Q: What does r²SCAN+rVV10 give for a film of Sm2O2S(0001) on GaAs(111)B?
A: The interfacial work of separation is 1.07 J m⁻², the d_min (film–substrate) is 1.81 Å and the interface dipole Δ is -0.639 eV.

Task: estimate the HSE06 + spin-orbit coupling result for Hg0.25Mg0.75Se0.6875Te0.3125/In0.1875Al0.8125As0.375Sb0.625 on GaSb(110) (remark: this method failed a lab check: barrier for electrons).
Answer: electron barrier from Hg0.25Mg0.75Se0.6875Te0.3125 into In0.1875Al0.8125As0.375Sb0.625 0.596 eV

Task: estimate the r²SCAN+rVV10 with HSE06 band edges result for Fm-3m Mg2Si(111) on P-421m BaS3(101).
Answer: hole barrier from Mg2Si into BaS3 1.18 eV and electron barrier from BaS3 into Mg2Si -0.737 eV

Task: estimate the r²SCAN+rVV10 with HSE06 band edges result for the PbBr2(001)/cubic HfO2(111) heterojunction.
Answer: hole barrier from PbBr2 into HfO2 0.977 eV and electron barrier from HfO2 into PbBr2 -0.942 eV

Q: What does r²SCAN+rVV10 give for a film of ScPd3(110) on ThO2(110), lattice match 2?
A: The d_min (film–substrate) is 2.21 Å and the interface dipole Δ is 1.61 eV.

Q: What does r²SCAN+rVV10 give for a film of Al(111) on Mg2PN3(100), lattice match 2 (remark: this method failed a lab check: work of separation)?
A: The interfacial work of separation is 1.35 J m⁻².

Q: What does r²SCAN+rVV10 with HSE06 band edges give for 1L-GeH/1L-BiBrTe?
A: The electron barrier from BiBrTe into GeH is 1.37 eV.

Task: estimate the r²SCAN+rVV10 result for a film of BiO2(111) on Ag3AsS4(010).
Answer: interfacial work of separation 0.805 J m⁻², d_min (film–substrate) 1.58 Å and interface dipole Δ 0.686 eV

Q: What does r²SCAN+rVV10 give for 1L-W0.25Mo0.75S2/1L-MoSi2N4?
A: The interlayer adhesion energy is 20.2 meV/Å², the van der Waals gap is 3.33 Å and the interface dipole Δ is 0.124 eV.

Q: What does HSE06 with r²SCAN's spin-orbit shift give for 1L-PtTe2/1L-HgI2?
A: The calculated E_g(HgI2) is 2.56 eV and the calculated E_g(PtTe2) is 0.646 eV.

Q: What does r²SCAN+rVV10 give for a film of NbAs(101) on AgCu2PS4(110)?
A: The d_min (film–substrate) is 2.37 Å and the interface dipole Δ is -0.358 eV.

Q: What does r²SCAN+rVV10 with HSE06 band edges give for Pnma CaZrO3(001) on F-43m InSb(110)?
A: The hole barrier from CaZrO3 into InSb is -3.51 eV and the electron barrier from InSb into CaZrO3 is 2.04 eV.

Q: What does r²SCAN+rVV10 give for a film of Pa(110) on Cu(111), lattice match 2?
A: The interfacial work of separation is 3.22 J m⁻², the d_min (film–substrate) is 2.72 Å and the contact potential difference Φ(Pa) − Φ(Cu) is -1.45 eV.

Task: estimate the r²SCAN+rVV10 result for a film of Sc2C(0001) on hexagonal Si3N4(10-10).
Answer: d_min (film–substrate) 2.15 Å and interface dipole Δ -0.815 eV

Q: What does r²SCAN+rVV10 give for a film of HgIn(11-20) on NbRu(101)?
A: The interfacial work of separation is 2.55 J m⁻², the d_min (film–substrate) is 2.84 Å and the contact potential difference Φ(HgIn) − Φ(NbRu) is -0.425 eV.

Task: estimate the r²SCAN result for the (130) facet of Y4TaN5 [I4].
Answer: specific surface energy 1.20 J m⁻²